CoMo2S4 (110) surface (No. 12), 9.2 Å thick film by PBE → work function φ 4.87 eV
MoN (I4/mmm), (110) surface, 4.0 Å film by PBE → work function φ 3.66 eV [observed: MoN (phase not stated): work function 5.33 eV (capacitor top electrode material)]